Computed values

aminated monoclinic HfO2(001) with 3.8 × 10¹⁴ cm⁻² bridging NH2 and 3.8 × 10¹⁴ cm⁻² bridging OH, tetrakis(dimethylamido)hafnium adsorbed, simulation cell cross-section 1.06 nm² by optB88-vdW//r2SCAN+rVV10 (remark: not checked against measurements; crowded by its periodic images; the slab has a lower form) -> molecular adsorption energy (negative if bound) -1.37 eV